Crystal; Case; Theory; Remark; C_Q(¹⁷O) [MHz]
amorphous InGaZnO4 of low density (5.53 g/cm³); O atom (bonded to 4 In at 2.09 to 2.21 Å), defect-free, quenched sample 7; HSE06 on r2SCAN geometries; "such values missed their lab check; a learned potential made the glass"; -1.68